{"compound": "ZrI4", "space_group": "P2/c", "system": "-1.2% uniaxial strain along [100]", "method": "PBE+D3(BJ)", "lattice constant a [Å]": 7.076, "lattice constant b [Å]": 8.375, "lattice constant c [Å]": 7.000, "density [g/cm³]": 5.032, "mean distance to the nearest neighbour [Å]": 2.778, "shortest distance from Zr to its first shell of neighbours [Å]": 2.714, "measured": "unstrained ZrI4 (monoclinic, P2/c): density 4.793 g/cm³"}
{"compound": "In3GaN4", "space_group": "P3m1", "system": "-1% biaxial strain in the (0001) plane", "method": "PBEsol", "computed band gap [eV]": 0.00}
{"compound": "MnFePtCo9", "space_group": "P3m1", "method": "LDA (VWN)", "density of states within about 0.4 eV of the Fermi level [states/eV per atom]": 1.431, "spin polarisation near the Fermi level [%]": -32.69, "largest spin moment on one atom [μB]": 2.639}
{"compound": "NaCl-type RbBr", "system": "+2% (001) biaxial strain, out-of-plane dimension fixed", "method": "PBE+D3(BJ)", "mean electron effective mass [electron masses]": 0.38}